{"formula": "Pd4Te", "sg": "Fdd2", "xc": "r²SCAN, from the optical spectrum", "free-carrier plasma energy [eV]": 3.45}
{"formula": "ZnCu4Ni3", "sg": "C2/m", "xc": "r²SCAN", "shear modulus of elasticity [GPa]": 67, "elastic modulus [GPa]": 180}
{"formula": "SnHgK2Te4", "sg": "I-42m", "xc": "HSEsol", "computed minimum direct energy gap [eV]": 1.46, "computed band gap including spin-orbit coupling [eV]": 0.97, "ρ [g/cm^3]": 5.63, "energy above the lowest-energy combination of other phases [meV per atom]": -11}
{"formula": "Gd2GaAsO7", "sg": "Imma", "xc": "r²SCAN", "maximum atomic magnetic moment μ_max [μ_B]": 6.82, "net magnetization [T]": 0.00, "E(lowest non-FM order) − E(FM) [meV per magnetic atom]": -3.9}
{"formula": "ZrMg2Sc3", "sg": "P4/mmm", "xc": "r²SCAN", "ρ [g/cm^3]": 3.21, "energy above the lowest-energy combination of other phases [meV per atom]": 10, "E_coh [eV atom⁻¹]": 3.56, "DOS at the Fermi level [per eV per atom]": 0.82}
{"formula": "InNaSe2", "sg": "R-3m", "xc": "a photodiode's simulation (drift-diffusion, with HSE06's gap and carriers and r²SCAN+rVV10's spectrum)", "bandwidth-efficiency product [GHz]": 0.00, "QE at 850 nm [%]": 0.00}
{"formula": "Zn3Cr3O8", "sg": "R-3m", "xc": "r²SCAN+U", "bulk modulus [GPa]": 193}
{"formula": "Ta7YO19", "sg": "P-6c2", "case": "(10-10) surface", "xc": "r²SCAN", "surface energy [J m-2]": 1.2}